Simulation summary

Within HSE06 hybrid DFT, the HfZr2(10-11) surface (P6/mmm) (10.0 Å film) (remark: doubtful: it includes the strain energy of another functional's geometry) is found to have a surface energy of 2.0 J/m2.

Within r2SCAN meta-GGA, the Hf4NiAl(101) surface (P4/mcc) (6.1 Å film) is found to have a surface energy of 2.0 J/m2.

The (110) surface of YSO (Cmce) (10.2 Å film) was studied in SCAN+rVV10 (remark: doubtful: it includes the strain energy of another functional's geometry), where its surface energy equals 1.3 J/m2.

Within r2SCAN meta-GGA, the (111) surface of Rb2ZrBr6 (Fm-3m) (18.4 Å film) is found to have a surface energy of 0.1 J/m2.

The (100) surface of Sr2Ti2Bi2OF2 (I4/mmm) (8.1 Å film) was studied in BEEF-vdW (remark: doubtful: it includes the strain energy of another functional's geometry), where its surface energy equals 0.8 J/m2.

Within SevenNet-0 (machine-learned potential), the PdNiSn2(10-10) surface (P-3m1) (3.5 Å film) is found to have a surface energy of 0.8 J/m2.

the Fe2CoNi(11-20) surface (R3m) (7.4 Å film) was studied in r2SCAN meta-GGA (remark: doubtful: the cells may differ in a second way, such as a distortion that only some of them made, so their differences needn't come from the stated change), where its surface energy equals 2.3 J/m2.

the HfO2(100) surface (Pmn2_1) (8.5 Å film) was studied in r2SCAN meta-GGA, where its surface energy equals 2.0 J/m2.